ordered Mg0.4Cd0.4Zn0.2Te (space group #119) by MVS => calculated band gap 2.76 eV
Sr2PCl (space group #166), at the lattice parameters of Ba2PCl by HSE06@PBE => calculated band gap 2.28 eV